Computed values

formula  symmetry  case  method  remark  result  expt.
ordered Hf0.25Zr0.5Ti0.25S2  Amm2  -  PBE  -  calculated E_g (direct) 1.110 eV  -
rocksalt PbSe  Fm-3m  -  rev-vdW-DF2  without LO-TO splitting  highest-frequency Γ mode without LO–TO splitting 48 cm⁻¹  zone-centre TO phonon 44 cm⁻¹ (300 K)
ordered CdS0.5Se0.5  P3m1  -1.2% biaxial strain in the (0001) plane  PBE+D3(BJ)  -  E(ε) − E(0) 2.712 meV/atom; average in-plane stress (σ_xx + σ_yy)/2 (tensile > 0) -1.005 GPa  -
Pb2ZrSnO6 (lead zirconium tin oxide)  P4/mmm  -  SevenNet-l3i5 (machine-learned potential)  -  lowest zone-centre optic mode frequency (negative when imaginary) -117.4 cm⁻¹  -
LaGdO3  P3m1  -  r²SCAN  -  calculated band gap 4.22 eV  -
ordered Hf0.75Zr0.25Se2  -  ultrathin sheet, +2.25% biaxial strain in its plane  r²SCAN  -  E(ε) − E(0) 10.79 meV/atom; average in-plane stress σ_2D (+ tensile, − compressive) 1.835 N/m  -
Ba4HfO6 (barium hafnium oxide)  R-3c  on the lattice of Sr4HfO6  PBE0@PBE  -  calculated band gap 5.41 eV  -
ordered Sn0.5Ge0.125Si0.375  Pmm2  -  LAK  doubtful: it includes the strain energy of another functional's geometry  formation enthalpy 0.18 eV atom⁻¹  -
ordered Sn1.5Ge0.5SiN4  Pm  -  PBE  doubtful  hole eff. mass (directional harmonic avg.) 1.960 m_0  -
γ-GeTe  Pnma  -  rev-vdW-DF2  -  ΔE relative to the B1 phase 42.72 meV/atom  -
SnSe2 (tin selenide)  -  ultrathin sheet  PBEsol  -  electron affinity (EA) 5.38 eV  -
Ti2HfS5Se  P3m1  -  PBE+D3(BJ)  -  mass density 4.803 g/cc; average distance from each atom to its closest neighbor 2.471 angstrom; unit cell dimension a 3.472 angstrom; unit cell dimension c 17.00 angstrom; average nearest-neighbor distance at the 6-coordinate Ti site 2.462 angstrom  -